Simulation summary

Calculations on Ba2MgO2I2 [I4/mmm, no. 139] with LAK (remark: doubtful) yield a harmonic mean of the directional hole effective masses of 0.869 m_0.
With hybrid DFT (HSE06), we obtain for Mg2CdZnO4 [Cm] a theoretical Eg^dir of 2.964 eV.
With DFT (r2SCAN), we obtain for Pt2CuZn5 [I4/mmm, no. 139] a ρ_calc of 11.83 g/cm3, a nearest-neighbor distance averaged over all atoms of 2.672 angstrom, an a-axis length of 5.429 angstrom, a c of 7.434 angstrom and a mean bond length between the Pt site and its 12 nearest neighbours of 2.686 angstrom.
Calculations on BaPd2As2 [P4/mmm, no. 123] with rSCAN yield an average DOS within approximately ±0.2 eV of the Fermi level of 0.330 states/eV per atom.